Calculated properties

Calculations on As at the O position (As$_{\mathrm{O}}$) (6-fold site) in antiferrodistortive O$_{3}$SrTi (1 in every 24 substituted) with r2SCAN+D3(BJ) (remark: doubtful: it includes the strain energy of another functional's geometry) yield a ΔE$_{sub}$ of 9.18 eV.
Calculations on a (11$\bar{2}$0)-oriented Ge$_{5}$S$_{2}$Se$_{2}$Te surface (space group R3m) (d$_{slab}$ = 5.9 Å) with LDA yield an ionization potential of 5.24 eV.